DFT results

We ran DFT (r2SCAN) on triclinic Hf3P4Sb2Sr3 (space group P-1, No. 2) and found that its volume is 25.1 Å³/atom.
When tetragonal AgAuSn4 (space group P4/mmm, No. 123) is calculated with GAM, the volume is 27.9 Å³/atom.
When tetragonal FeLa3Sb (space group P4mm, No. 99) is calculated with hybrid DFT (HSE06), the formation energy is -0.28 eV/atom.
When monoclinic Ba2Cu3O6Sr (space group C2/m, No. 12) ((100) in-plane biaxial strain of +2.4%, no out-of-plane cell relaxation) is calculated with PET-OMAD-S (machine-learned potential), the lowest optical phonon at the zone centre (negative if imaginary) is 84.41 cm⁻¹.
We ran DFT (LDA) on monoclinic CsF4O2OsRb (space group Cm, No. 8) and found that its volume is 16.0 Å³/atom.
When monoclinic AsPPdRb2 (space group P2_1/m, No. 11) (under biaxial strain of -2.4% in the (001) plane) is calculated with DFT (r2SCAN), the volume is 29.3 Å³/atom.
We ran SevenNet-0 (machine-learned potential) on tetragonal Ag5SbY (space group P4/mmm, No. 123) (remark: doubtful: it relaxed to a cell whose proportions differ from the given one's by over 8%; without LO-TO splitting) and found that its highest zone-center phonon is 155 cm-1.
We ran DFT (r2SCAN) on chalcopyrite CuAlS2 (space group I-42d) (+3% uniaxial strain along [001], other dimensions held) and found that its energy relative to the unstrained cell is 6.246 meV/atom and its uniaxial stress, positive in tension is 3.582 GPa.